First-principles data

## AlCuPtY3Mg3 (space group P3), point defect Pt_i⁰, 27-atom supercell, elemental reference states
r²SCAN+rVV10 results
remark: doubtful: it includes the strain energy of another functional's geometry
formation energy: -1.2 eV

## Mn3Ta (space group P3m1), point defect Mo_Ta (next to 13 Mn and 3 Ta), 1 in every 9 substituted
r2SCAN results
remark: not the ground state
average DOS within approximately ±0.4 eV of the Fermi level: 0.899 states/eV per atom
spin polarization near the Fermi level: 29.63 %
total spin magnetic moment of the cell: 36.78 Bohr magnetons
maximum local spin moment: 3.431 Bohr magnetons

## Mo2ULi2O10 (space group P-1), point defect F_O (site 4 of 5), dopant: F, 10%
HSE06 results
theoretical max. energy gap near E_F: 2.391 eV
theoretical HOMO-LUMO gap: 1.728 eV
total spin magnetic moment of the cell: 1 Bohr magnetons
maximum local spin moment: 0.395 Bohr magnetons

## Ti2C (space group I4_1/amd), point defect Zn_Ti, 1 in every 16 substituted
PBEsol results
average DOS within approximately ±0.4 eV of the Fermi level: 0.603 states/eV per atom

## Ca5Mg4Y (space group P4/mmm), (101) surface, 11.4 Å film
PBEsol results
surface energy γ: 0.7 J/m^2

## Nb2CSe2 (space group R-3m)
r²SCAN+rVV10 results
average DOS within approximately ±0.2 eV of the Fermi level: 0.208 states/eV per atom

## (001) CuCo8 surface (space group I4/mmm), 3.5 Å thin film
HSE06 results
remark: doubtful: the cells may be in different spin or electronic states, so their differences needn't come from the stated change
average DOS within approximately ±0.2 eV of the Fermi level: 0.133 states/eV per atom
spin polarization near the Fermi level: 71.96 %
maximum local spin moment: 2.230 Bohr magnetons

## TaNb5W2 (space group I4/mmm), (100) surface, 11.4 Å film
WC results
WF: 4.2 eV

## L12 Ni3Ge (space group Pm-3m), Zn substituting for Ge, 1 in 8
optB86b-vdW results
average DOS within approximately ±0.4 eV of the Fermi level: 0.856 states/eV per atom

## (110) Pt4Mo surface (space group I4/mmm), 3.9 Å thin film
PBEsol results
surface energy γ: 2.5 J/m^2

## TiZrGe2O8 (space group P2)
optB86b-vdW results
theoretical max. energy gap near E_F: 2.656 eV
theoretical HOMO-LUMO gap: 2.656 eV

## (11-20) AlIn4P4Sb surface (space group Cm), 8.4 Å thin film
r2SCAN results
ionization energy: 5.3 eV

## TaCoCuAl (space group F-43m)
EAM (force field) results
c11: 112.1 GPa
c12: 119.1 GPa
c44: 58.84 GPa

## CuMnBa4Si6 (space group Fmm2)
SevenNet-0 (machine-learned potential) results
remark: not the ground state
Voigt–Reuss–Hill shear modulus: 20.19 GPa
VRH-averaged elastic modulus E: 52.70 GPa
ω_max(Γ) of the simulation cell: 320.6 1/cm
excess enthalpy over a mechanical mixture of Fmmm Ba2CuSi3 and Fmmm Ba2MnSi3: 3.460 meV per atom
ν (Hill average): 0.305
polycrystalline longitudinal sound velocity: 4.009 km s⁻¹

## TaCs2OCl5 (space group I4mm), point defect Va_Cs⁰, cell size N_atoms = 36
PBEsol results
theoretical max. energy gap near E_F: 2.822 eV
theoretical HOMO-LUMO gap: 0.000 eV

## (10-10) Ir3Ti surface (space group P6_3/mmc), 9.5 Å thin film
PET-MAD-S 1.6 (machine-learned potential) results
surface energy γ: 2.9 J/m^2

## FeZr2Sc (space group Pnma)
HSE06 results
remark: doubtful: it includes the strain energy of another functional's geometry
formation energy from the elements: 0.3 eV atom⁻¹

## Sc8P3S4O (space group R-3m), B substituting for S (site 1 of 2), 1 in 8
r²SCAN+SOC results
average DOS within approximately ±0.4 eV of the Fermi level: 0.352 states/eV per atom

## ordered Ga0.75Al0.25As (space group P-4m2), point defect Ge_As (next to 2 Al and 2 Ga), 1 in every 16 substituted
PBEsol results
remark: doubtful
ΔE_sub: 1.4 eV

## (11-20) Al2AgAu2Mg surface (space group P-3m1), 9.0 Å thin film
HSE06 results
remark: doubtful
average DOS within approximately ±0.2 eV of the Fermi level: 0.294 states/eV per atom

## ordered Mg0.875Zn0.125O (space group Cm), point defect F_O (site 3 of 8), 1 in every 32 substituted
PBEsol results
theoretical max. energy gap near E_F: 2.690 eV
theoretical HOMO-LUMO gap: 0.000 eV

## (100) BaLi2As2 surface (space group I4/mmm), 9.0 Å thin film
HSE06 results
theoretical lowest direct band-gap energy E_dir: 0.815 eV

## (110) SnCo2Zr2 surface (space group Cmmm), 3.7 Å thin film
HSE06 results
remark: doubtful
average DOS within approximately ±0.2 eV of the Fermi level: 0.587 states/eV per atom

## Y2MgN (space group P6_3/mmc), point defect Cd_Mg, 1 in every 8 substituted
PBEsol results
ΔE_sub: -0.3 eV

## Pt3VS4Se4 (space group Pm)
HSE06+D3 results
cell length a: 8.040 angstrom
b: 3.577 angstrom
lattice parameter c: 8.200 angstrom
density: 7.641 g/cm^3
average nearest-neighbour interatomic distance: 2.393 angstrom
∠(a, c) of the conventional cell: 95.34 °

## Ba4Ag3Cu (space group Pmm2), neutral Ba vacancy (next to 5 Ag and 2 Cu), 32-atom cell
HSE06 results
average DOS within approximately ±0.4 eV of the Fermi level: 0.613 states/eV per atom

## Al3Ni2CoRu2 (space group R3m), point defect Ni_Co⁰, cell size N_atoms = 32
r²SCAN+rVV10 results
average DOS within approximately ±0.4 eV of the Fermi level: 0.524 states/eV per atom
spin polarization near the Fermi level: -37.93 %
total spin magnetic moment of the cell: 10.7 Bohr magnetons
maximum local spin moment: 2.196 Bohr magnetons

## BiSbSeTe2 (space group R-3m), sheet, 3 layers
rVV10 results
cleavage energy: 0.4 J/m^2

## Au3Ag4 (space group Immm)
MACE-MPA-0 (machine-learned potential) results
remark: without LO-TO splitting
maximum zone-center phonon frequency (no LO-TO splitting): 137 1/cm

## Sn2FeZr6 (space group P-62m)
LDA results
remark: doubtful: it includes the strain energy of another functional's geometry
formation energy from the elements: -0.5 eV atom⁻¹

## Ti3Au4Al (space group I4/mmm), (100) surface, 6.6 Å film
PBEsol results
average nearest-neighbour interatomic distance: 2.679 angstrom
film thickness t from the outermost nuclear positions: 4.705 angstrom
closest atom–atom distance: 2.618 angstrom

## Nb2Ta2As5P3 (space group Cm), point defect As_P⁰ (next to 3 As, 2 Nb and 1 Ta), cell size N_atoms = 36
r²SCAN+SOC results
theoretical HOMO-LUMO gap: 0.000 eV